Simulation summary

RbNaO (P4/nmm), (100) facet, 10.1 Å thin film by PET-MAD-S 1.6 (machine-learned potential) → surface energy γ 0.45 J/m2
TiV<sub>2</sub>Ir (F-43m), (110) facet, 6.4 Å thin film by PBEsol → DOS within ~0.2 eV of E<sub>F</sub> 1.333 states/eV per atom
monoclinic Ir1 Rh8 Ru1 V2 (C2/m, #12) by vdW-DF-cx → ΔE<sub>f</sub> -0.27 eV/atom
breathing pyrochlore CuInCr<sub>4</sub>S<sub>8</sub>, substitutional chlorine on the sulfur site (next to 3 Cr and 1 In), 1 out of 16 by PBEsol (remark: doubtful: the moment doesn't fit the electron count, so bands are partly filled on this k-mesh) → DOS within ~0.4 eV of E<sub>F</sub> 0.245 states/eV per atom, near-E<sub>F</sub> spin polarization -22.50 %, total spin magnetic moment of the cell 23.14 μ_B, largest atomic spin magnetic moment 2.717 μ_B
RhCo3Ni2 (P3m1), (11-20) surface, 6.3 Å film by PBEsol → surface energy γ 2.73 J/m2
MnFe<sub>4</sub> (Fmmm) by PBEsol → lattice parameter a 2.772 Å, cell length b 3.924 Å, c lattice constant 19.81 Å, theoretical density 8.577 g/cm^3, mean nearest-neighbour distance 2.402 Å, shortest nearest-neighbor distance 2.402 Å
ZrTiGeSi3 (C2221), neutral Zr vacancy, 36-atom cell by r2SCAN+SOC → DOS within ~0.4 eV of E<sub>F</sub> 0.404 states/eV per atom
Co<sub>2</sub>PtNiAl<sub>2</sub> (P4mm), (110) facet, 3.9 Å thin film by PBEsol+SOC (remark: doubtful: it includes the strain energy of another functional's geometry) → surface energy γ 2.26 J/m2
6R-TaSe<sub>2</sub>, substitutional rhenium on the tantalum site (site 2 of 2), 1 out of 8 by PBEsol → DOS within ~0.4 eV of E<sub>F</sub> 0.387 states/eV per atom
enargite-type Cu<sub>3</sub>SbS<sub>4</sub>, substitutional zinc on the copper site (site 1 of 2), 1 out of 12 by LDA → DOS within ~0.4 eV of E<sub>F</sub> 0.349 states/eV per atom
SrAl12 (I4/mmm), neutral Sr vacancy, 52-atom cell by r²SCAN → mean outward NN displacement Δr around the defect -0.046 Å, maximum change in position of a host atom 0.099 Å
HfMoSi (P-62m), (10-10) facet, 12.1 Å thin film by r²SCAN → DOS within ~0.2 eV of E<sub>F</sub> 0.726 states/eV per atom
TiNb<sub>2</sub> (I4/mmm), neutral antisite niobium on the titanium sublattice, supercell size: 27 atoms, chemical potential limit: Nb-rich by r2SCAN+SOC (remark: doubtful: it includes the strain energy of another functional's geometry) → formation energy -0.04 eV
La<sub>5</sub>B<sub>2</sub>N<sub>4</sub>O<sub>2</sub> (P-1), neutral boron vacancy, vs. pure elements, 26 atoms/cell by LDA (remark: doubtful: it includes the strain energy of another functional's geometry) → formation energy 3.52 eV
KTcCl<sub>3</sub> (Cc), neutral interstitial chlorine, 40-atom simulation cell by HSE06 → theoretical HOMO-LUMO gap 1.256 eV, total spin magnetic moment of the cell 1 μ_B, largest atomic spin magnetic moment 0.906 μ_B
PdNiCuIn<sub>2</sub> (P3m1), (11-20) facet, 4.3 Å thin film by PBEsol (remark: doubtful) → DOS within ~0.2 eV of E<sub>F</sub> 0.637 states/eV per atom
Ba2BiNbO6 (C2/c), Ca substituting for Ba (site 2 of 2), 1 in 8 by PBEsol → lattice parameter a 8.419 Å, cell length b 8.586 Å, c lattice constant 8.489 Å, avg. dopant–NN distance (8 neighbors) 2.742 Å, ΔV/V (per-atom volumes) -0.869 %
Zn4In4GaGe3 (P1) by PBEsol → ΔE<sub>f</sub> 0.08 eV/atom
Ga<sub>3</sub>As<sub>2</sub>Sb (P-4m2), neutral antisite gallium on the arsenic sublattice (site 1 of 3), vs. pure elements, 24 atoms/cell by r²SCAN → formation energy 1.79 eV
Co<sub>4</sub>PtNi<sub>8</sub> (C2/m), (100) facet, 7.8 Å thin film by HSE12s → DOS within ~0.2 eV of E<sub>F</sub> 0.221 states/eV per atom, near-E<sub>F</sub> spin polarization 10.29 %
Nb4Mn5Al (P4/mmm) by PBEsol → DOS within ~0.4 eV of E<sub>F</sub> 0.822 states/eV per atom, near-E<sub>F</sub> spin polarization -27.99 %, largest atomic spin magnetic moment 0.637 μ_B
Hf<sub>3</sub>SnS<sub>8</sub> (P2/m), substitutional niobium on the hafnium site (site 1 of 2), 1 out of 6 by SevenNet-0+D3(BJ) (machine-learned potential) → energy of substitution 2.07 eV
CuAu-type CuInS<sub>2</sub>, substitutional rhenium on the indium site, 1 out of 8 by HSE06 (remark: doubtful: it includes the strain energy of another functional's geometry) → energy of substitution 3.05 eV
Zr<sub>2</sub>BN (Cmcm), (001) facet, 12.7 Å thin film by PBEsol → surface energy γ 2.78 J/m2